ScRuNiIn (F-43m) by BLYP => formation energy -0.34 eV/atom
MoW2Zr2Ta (Amm2) by r2SCAN+SOC => formation energy 0.11 eV/atom